DFT results

* Ba3 In1 La3 O9 (#146): PBEsol energy of formation -2.85 eV/atom
* Al2 As5 B2 In1 (#1), P1 chemical order, 50% hetero-pairs: PBEsol energy of formation -0.04 eV/atom